LDA gives ordered ZrSSe0.5Te0.5 [Cm] a DOS near EF (about ±0.2 eV) of 0.122 states/eV per atom. r2SCAN gives Nb7Ti [I4/mmm] a DOS near EF (about ±0.2 eV) of 1.562 states/eV per atom, a Voigt–Reuss–Hill shear modulus of 21.32 GPa, an E_VRH of 61.32 GPa, a single-crystal elastic constant C11 of 199.0 GPa, a single-crystal elastic constant C12 of 166.6 GPa and a single-crystal elastic constant C13 of 131.4 GPa. PBEsol predicts that GdCuSi [P4/nmm] has a DOS near EF (about ±0.2 eV) of 0.377 states/eV per atom, a spin polarisation near the Fermi level of 16.55 % and a largest on-site spin moment of 6.867 μ_B. r2SCAN predicts that Fr3Bi [P63/mmc] has a DOS near EF (about ±0.2 eV) of 0.573 states/eV per atom. BEEF-vdW predicts that Ta3Nb7 [C2/m] has a DOS near EF (about ±0.2 eV) of 1.455 states/eV per atom. r2SCAN predicts that Nb2TaVGe2 [Immm] has a DOS near EF (about ±0.2 eV) of 0.570 states/eV per atom. WC gives WN2 [R-3m] a DOS near EF (about ±0.2 eV) of 0.398 states/eV per atom and an average band velocity magnitude at EF of 4.792 10⁵ m/s. PBEsol gives Ca3IrO6 [Fm-3m] a DOS near EF (about ±0.2 eV) of 0.564 states/eV per atom, a spin polarisation near the Fermi level of 4.12 % and a largest on-site spin moment of 0.674 μ_B.